{"compound": "Hf4AgSnN2", "space_group": "P-6m2, #187", "method": "r²SCAN+rVV10", "electronic density of states near the Fermi level (within about 0.2 eV) [states/eV per atom]": 0.351}
{"compound": "CaRu2S4O2", "space_group": "C2", "method": "DFT-LDA", "remark": "doubtful: it includes the strain energy of another functional's geometry", "ΔH_mix relative to CaRu2O6 (P-31m) and CaRu2S6 (P-31m) [meV/atom]": 111.3}
{"compound": "PdRuGe", "space_group": "P6_3/mmc, #194", "method": "r2SCAN meta-GGA", "electronic density of states near the Fermi level (within about 0.2 eV) [states/eV per atom]": 0.728, "isotropically averaged Drude plasma energy [eV]": 4.112, "bare c-axis plasma frequency ω_p,c [eV]": 4.371, "direction-averaged ρλ [10⁻¹⁶ Ω m²]": 11.43, "in-plane ρ_0 × λ (⊥ c) [10⁻¹⁶ Ω m²]": 14.01, "(ρλ)_c [10⁻¹⁶ Ω m²]": 8.349}
{"compound": "NaLiAgBi", "space_group": "F-43m", "method": "r2SCAN meta-GGA", "electronic density of states near the Fermi level (within about 0.2 eV) [states/eV per atom]": 0.013}